| Compound | Case | Theory | Remark | Principal value of A(¹⁹³Ir) with the smallest absolute value [MHz] | Intermediate-magnitude principal component of the Ir-193 HFC tensor [MHz] | Largest-magnitude principal value of the ¹⁹³Ir hyperfine tensor [MHz] |
|---|---|---|---|---|---|---|
| β-silicon nitride | interstitial iridium (Ir(i)), charge 0, spin 1/2, about C1 symmetry, nucleus: Ir with 3 N at 2.23 to 2.43 Å and 1 Si at 2.34 Å, part of the defect and with the most spin | HSE06 hybrid DFT | transition-metal guests' couplings missed their lab check; much of the isotropic part may be the PAW potential's error; the PAW potential made test molecules' isotropic parts too large; the orbital term is left out, and may be large; the isotropic part lacks core polarization; in a test radical the isotropic part was over 25% off the all-electron value | 85.1 | 120 | 137 |